compound  symmetry  theory  calculated Vickers hardness (empirical relation) [GPa]  polycrystalline longitudinal elastic wave velocity vl [km/s]  polycrystalline transverse sound velocity [km/s]  elastic-constant Debye temperature TD [K]
Ge3C  Imm2  DFT (PBEsol)  10.18  5.822  3.455  443.9